Calculated properties

r2SCAN meta-GGA gives rhombohedral Cs₄CdF₆ (R3̄c) an electron occupation of the 5p subshell per cesium atom of 5.9, an occupied Cs 5p band center relative to the valence band maximum of -5.34 eV, an electron occupation of the 4d subshell per cadmium atom of 10, an occupied Cd 4d band center relative to the valence band maximum of -4.75 eV, an electron occupation of the 2p subshell per fluorine atom of 5.8 and an occupied F 2p band center relative to the valence band maximum of -0.91 eV.
r2SCAN meta-GGA gives tetragonal La₂Rh₄InSn₃ (P4̄m2) an electron occupation of the 5s subshell per indium atom of 1.1, an indium 5s band centre (filled states only, Fermi level at zero) of -5.94 eV, an electron occupation of the 5p subshell per indium atom of 2.0, an indium 5p band centre (filled states only, Fermi level at zero) of -3.01 eV, an electron occupation of the 5s subshell per tin atom of 1.3 and a tin 5s band centre (filled states only, Fermi level at zero) of -7.96 eV.
r²SCAN+rVV10 gives monoclinic Rb₂YGaBr₆ (P2₁/c) an electron occupation of the 4p subshell per bromine atom of 5.5 and an occupied Br 4p band center relative to the valence band maximum of -2.08 eV.
r2SCAN meta-GGA predicts that orthorhombic LuThPd₂ (Amm2) has an electron occupation of the 5d subshell per lutetium atom of 1.8, a lutetium 5d band centre (filled states only, Fermi level at zero) of -2.30 eV, an electron occupation of the 4f subshell per lutetium atom of 14, a lutetium 4f band centre (filled states only, Fermi level at zero) of -5.28 eV, an electron occupation of the 6d subshell per thorium atom of 2.8 and a thorium 6d band centre (filled states only, Fermi level at zero) of -2.58 eV.
r²SCAN+rVV10 predicts that triclinic Sc(NH₃)Br₃ (P1̄) has an electron occupation of the 4p subshell per bromine atom of 5.4 and an occupied Br 4p band center relative to the valence band maximum of -1.44 eV.
r2SCAN meta-GGA gives hexagonal Y₄SiN₃ (P6₃/mmc) an electron occupation of the 4d subshell per yttrium atom of 1.6, an yttrium 4d band centre (filled states only, Fermi level at zero) of -3.09 eV, an electron occupation of the 3p subshell per silicon atom of 2.9, a silicon 3p band centre (filled states only, Fermi level at zero) of -1.99 eV, an electron occupation of the 2p subshell per nitrogen atom of 4.2 and a nitrogen 2p band centre (filled states only, Fermi level at zero) of -3.36 eV.
r²SCAN+rVV10 predicts that CuMgScTe3 (P21/m) has an electron occupation of the 3d subshell per copper atom of 9.8, an occupied Cu 3d band center relative to the valence band maximum of -2.70 eV, an electron occupation of the 3d subshell per scandium atom of 1.7, an occupied Sc 3d band center relative to the valence band maximum of -2.64 eV, an electron occupation of the 5s subshell per tellurium atom of 1.8 and an occupied Te 5s band center relative to the valence band maximum of -11.42 eV.
r2SCAN meta-GGA predicts that Hf2Nb2Pd (I4/mmm) has an electron occupation of the 5d subshell per hafnium atom of 2.9, a hafnium 5d band centre (filled states only, Fermi level at zero) of -1.96 eV, an electron occupation of the 4d subshell per niobium atom of 4.3, a niobium 4d band centre (filled states only, Fermi level at zero) of -1.58 eV, an electron occupation of the 4d subshell per palladium atom of 9.2 and a palladium 4d band centre (filled states only, Fermi level at zero) of -3.92 eV.
r2SCAN meta-GGA gives hexagonal CaIrO₃ (calcium iridate) (P6₃22) an electron occupation of the 5d subshell per iridium atom of 6.7, an iridium 5d band centre (filled states only, Fermi level at zero) of -3.97 eV, an electron occupation of the 2p subshell per oxygen atom of 5.0 and an oxygen 2p band centre (filled states only, Fermi level at zero) of -4.34 eV.
r2SCAN meta-GGA predicts that cubic NiCuZnAl (F4̄3m) has an electron occupation of the 3d subshell per nickel atom of 9.0, a nickel 3d band centre (filled states only, Fermi level at zero) of -1.97 eV, an electron occupation of the 3d subshell per copper atom of 9.8, a copper 3d band centre (filled states only, Fermi level at zero) of -3.88 eV, an electron occupation of the 3d subshell per zinc atom of 9.9 and a zinc 3d band centre (filled states only, Fermi level at zero) of -7.77 eV.
r2SCAN meta-GGA predicts that orthorhombic Pd₆CuIn₅ (Immm) has an electron occupation of the 5p subshell per indium atom of 2.1 and an indium 5p band centre (filled states only, Fermi level at zero) of -3.85 eV.
r²SCAN+rVV10 predicts that triclinic C₁₀H₈Cl₂CoN₂ (P1̄) has an electron occupation of the 2p subshell per carbon atom of 2.6, an occupied C 2p band center relative to the valence band maximum of -5.61 eV, an electron occupation of the 3p subshell per chlorine atom of 5.6 and an occupied Cl 3p band center relative to the valence band maximum of -2.65 eV.
r²SCAN+rVV10 gives triclinic TlCoS₄ (P1̄) an electron occupation of the 6s subshell per thallium atom of 1.8, an occupied Tl 6s band center relative to the valence band maximum of -4.93 eV, an electron occupation of the 6p subshell per thallium atom of 1.1, an electron occupation of the 3d subshell per cobalt atom of 7.7, an occupied Co 3d band center relative to the valence band maximum of -1.92 eV and an electron occupation of the 3p subshell per sulfur atom of 4.3.
r²SCAN+rVV10 predicts that orthorhombic CsNaPtSb₂ (Cmcm) has an electron occupation of the 5p subshell per antimony atom of 3.8 and an occupied Sb 5p band center relative to the valence band maximum of -2.51 eV.
r2SCAN meta-GGA predicts that tetragonal SrRu₂As₂ (I4/mmm) has an electron occupation of the 4d subshell per ruthenium atom of 7.5, a ruthenium 4d band centre (filled states only, Fermi level at zero) of -2.49 eV, an electron occupation of the 4s subshell per arsenic atom of 1.6, an arsenic 4s band centre (filled states only, Fermi level at zero) of -11.91 eV, an electron occupation of the 4p subshell per arsenic atom of 3.6 and an arsenic 4p band centre (filled states only, Fermi level at zero) of -4.26 eV.
r²SCAN+rVV10 gives orthorhombic C₇H₁₀N₂O (Pca2₁) an electron occupation of the 2p subshell per nitrogen atom of 3.7 and an occupied N 2p band center relative to the valence band maximum of -4.85 eV.
r2SCAN meta-GGA gives orthorhombic PtSiSb (Pbca) an electron occupation of the 5d subshell per platinum atom of 8.9, an occupied Pt 5d band center relative to the valence band maximum of -4.48 eV, an electron occupation of the 3p subshell per silicon atom of 2.7, an occupied Si 3p band center relative to the valence band maximum of -3.88 eV, an electron occupation of the 5s subshell per antimony atom of 1.7 and an occupied Sb 5s band center relative to the valence band maximum of -9.44 eV.
r²SCAN+rVV10 predicts that orthorhombic SrCa₂Ni (Cmcm) has an electron occupation of the 3d subshell per nickel atom of 9.2 and a nickel 3d band centre (filled states only, Fermi level at zero) of -1.33 eV.
r2SCAN meta-GGA predicts that tetragonal Ti₈NiAg₃ (P4/mmm) has an electron occupation of the 3d subshell per titanium atom of 2.9, a titanium 3d band centre (filled states only, Fermi level at zero) of -1.43 eV, an electron occupation of the 3d subshell per nickel atom of 8.8, a nickel 3d band centre (filled states only, Fermi level at zero) of -2.63 eV, an electron occupation of the 4d subshell per silver atom of 9.7 and a silver 4d band centre (filled states only, Fermi level at zero) of -5.41 eV.
r2SCAN meta-GGA predicts that reedmergnerite (NaSi₃BO₈) has an electron occupation of the 3p subshell per silicon atom of 0.9, an occupied Si 3p band center relative to the valence band maximum of -5.04 eV, an electron occupation of the 2p subshell per boron atom of 1.0, an occupied B 2p band center relative to the valence band maximum of -5.51 eV, an electron occupation of the 2p subshell per oxygen atom of 5.1 and an occupied O 2p band center relative to the valence band maximum of -3.11 eV.
r2SCAN meta-GGA gives orthorhombic ZrAgZn₁₀ (Pmmm) an electron occupation of the 4d subshell per zirconium atom of 3.8, a zirconium 4d band centre (filled states only, Fermi level at zero) of -1.71 eV, an electron occupation of the 4d subshell per silver atom of 9.9, a silver 4d band centre (filled states only, Fermi level at zero) of -4.69 eV, an electron occupation of the 3d subshell per zinc atom of 10 and a zinc 3d band centre (filled states only, Fermi level at zero) of -7.86 eV.
r2SCAN meta-GGA gives Cr3SnS8 (R-3m) an electron occupation of the 3d subshell per chromium atom of 4.7, a chromium 3d band centre (filled states only, Fermi level at zero) of -2.16 eV, an electron occupation of the 5s subshell per tin atom of 1.2, a tin 5s band centre (filled states only, Fermi level at zero) of -7.94 eV, an electron occupation of the 5p subshell per tin atom of 2.0 and an electron occupation of the 3p subshell per sulfur atom of 4.5.
r²SCAN+rVV10 gives tetragonal SrSbSe₂F (P4/nmm) an electron occupation of the 2p subshell per fluorine atom of 5.8 and a fluorine 2p band centre (filled states only, Fermi level at zero) of -5.49 eV.
r2SCAN meta-GGA predicts that RhPd2Al3 (P4/mmm) has an electron occupation of the 4d subshell per rhodium atom of 8.5, a rhodium 4d band centre (filled states only, Fermi level at zero) of -3.49 eV, an electron occupation of the 4d subshell per palladium atom of 9.4, a palladium 4d band centre (filled states only, Fermi level at zero) of -4.20 eV, an electron occupation of the 3p subshell per aluminum atom of 2.1 and an aluminum 3p band centre (filled states only, Fermi level at zero) of -4.53 eV.
r2SCAN meta-GGA predicts that orthorhombic Sr₇Al₄Sn₉ (Fmm2) has an electron occupation of the 3p subshell per aluminum atom of 2.4, an aluminum 3p band centre (filled states only, Fermi level at zero) of -3.39 eV, an electron occupation of the 5s subshell per tin atom of 1.5, a tin 5s band centre (filled states only, Fermi level at zero) of -7.48 eV, an electron occupation of the 5p subshell per tin atom of 3.3 and a tin 5p band centre (filled states only, Fermi level at zero) of -2.44 eV.
r2SCAN meta-GGA gives orthorhombic EuPdSn (Pnma) an electron occupation of the 5d subshell per europium atom of 1.7, a europium 5d band centre (filled states only, Fermi level at zero) of -2.74 eV, an electron occupation of the 4f subshell per europium atom of 6.8, a europium 4f band centre (filled states only, Fermi level at zero) of -0.37 eV, an electron occupation of the 4d subshell per palladium atom of 9.3 and a palladium 4d band centre (filled states only, Fermi level at zero) of -3.19 eV.
r2SCAN meta-GGA gives hexagonal Ta₄GaC₂P (P6̄m2) an electron occupation of the 2p subshell per carbon atom of 3.3, a carbon 2p band centre (filled states only, Fermi level at zero) of -5.39 eV, an electron occupation of the 3p subshell per phosphorus atom of 3.7 and a phosphorus 3p band centre (filled states only, Fermi level at zero) of -4.77 eV.
r2SCAN meta-GGA gives olivine LiScGeO₄ an electron occupation of the 2p subshell per oxygen atom of 5.1 and an occupied O 2p band center relative to the valence band maximum of -1.91 eV.
r2SCAN meta-GGA gives tetragonal YFeBN (P4/nmm) an electron occupation of the 4d subshell per yttrium atom of 1.7, an yttrium 4d band centre (filled states only, Fermi level at zero) of -3.80 eV, an electron occupation of the 3d subshell per iron atom of 6.8, an iron 3d band centre (filled states only, Fermi level at zero) of -2.30 eV, an electron occupation of the 2p subshell per boron atom of 2.3 and a boron 2p band centre (filled states only, Fermi level at zero) of -4.20 eV.
r2SCAN meta-GGA predicts that tetragonal Y₂MgAu₃Zn₄ (P4̄m2) has an electron occupation of the 4d subshell per yttrium atom of 2.4, an yttrium 4d band centre (filled states only, Fermi level at zero) of -2.33 eV, an electron occupation of the 5d subshell per gold atom of 9.7, a gold 5d band centre (filled states only, Fermi level at zero) of -5.17 eV, an electron occupation of the 3d subshell per zinc atom of 10 and a zinc 3d band centre (filled states only, Fermi level at zero) of -7.58 eV.
r2SCAN meta-GGA predicts that Rb3Na3ZnF8 (R-3m) has an electron occupation of the 4p subshell per rubidium atom of 6.0, an occupied Rb 4p band center relative to the valence band maximum of -8.26 eV, an electron occupation of the 3d subshell per zinc atom of 10, an occupied Zn 3d band center relative to the valence band maximum of -2.62 eV, an electron occupation of the 2p subshell per fluorine atom of 5.8 and an occupied F 2p band center relative to the valence band maximum of -1.44 eV.
r2SCAN meta-GGA predicts that tetragonal LaCuAl₃ (I4̄m2) has an electron occupation of the 5d subshell per lanthanum atom of 2.3, a lanthanum 5d band centre (filled states only, Fermi level at zero) of -2.02 eV, an electron occupation of the 4f subshell per lanthanum atom of 0.1, a lanthanum 4f band centre (filled states only, Fermi level at zero) of -1.64 eV, an electron occupation of the 3d subshell per copper atom of 9.7 and a copper 3d band centre (filled states only, Fermi level at zero) of -3.16 eV.